DFT results

At the r²SCAN+rVV10 level, K2LiInBi2 (Ibam) (at 300 K) shows a lattice thermal conductivity κ_L of 1.3 W m-1 K-1, an isotopically pure lattice thermal conductivity of 1.3 W m-1 K-1, a lattice thermal conductivity of a polycrystal with 100 nm grains of 0.87 W m-1 K-1, a lattice heat diffusivity of 1.0 mm²/s, an isochoric heat capacity per unit volume of 1.21 MJ/(m³ K) and a specific-heat-weighted anharmonic phonon linewidth in percent of frequency of 2.5.

At the r²SCAN+rVV10 level, Pd1 Rb2 Te2 (Immm, no. 71) shows a computed E_gap of 0.8 eV.